Computed values

hexagonal YSi2, Li_Si defect, doped with 6.25% lithium by r²SCAN+SOC → density of states within about 0.4 eV of the Fermi energy 0.440 states/eV per atom
AgCu8Sn3 [C2] by OFR2 (remark: doubtful) → density of states within about 0.4 eV of the Fermi energy 0.262 states/eV per atom
Ta2CrC3 [P-3m1], Nb substituting for Cr, 1 in 8 by HSE (remark: doubtful: the cell isn't fully relaxed) → density of states within about 0.4 eV of the Fermi energy 0.182 states/eV per atom, electron spin polarization in an energy window around EF -16.73 %, net μ_spin per cell 17.92 μ_B, largest local magnetic moment (spin contribution) 2.580 μ_B
trigonal HfZr3C2 [P-3m1], N_C defect (next to 6 Zr), 1 of 12 replaced by GGA-PBEsol (remark: doubtful: the average over energy may be far from the value at the Fermi level itself, and can even change the other way) → density of states within about 0.4 eV of the Fermi energy 0.800 states/eV per atom
orthorhombic Sr2Au2Sb [Immm], Bi_Sb defect, doped with 25% bismuth by SCAN → density of states within about 0.4 eV of the Fermi energy 0.404 states/eV per atom
tetragonal MgTiIrPt [I-4m2], Pd_Pt defect, 1 of 8 replaced by vdW-DF-cx → density of states within about 0.4 eV of the Fermi energy 0.395 states/eV per atom
monoclinic Ti3Nb2CN4 [C2/m] by r²SCAN → density of states within about 0.4 eV of the Fermi energy 0.392 states/eV per atom
tetragonal Sr2Au3ZnGa4 [P-4m2], v_Sr^× defect, 40-atom supercell by vdW-DF2 → density of states within about 0.4 eV of the Fermi energy 0.478 states/eV per atom